DFT results

formula & space group & case & method & result \\
\hline
BaTiF6 & R-3m & +1.2% uniaxial strain along [11-20] & r2SCAN & theoretical direct band gap 5.167 eV \\
SrCuSn & P63/mmc & - & r2SCAN & bulk modulus 49 GPa \\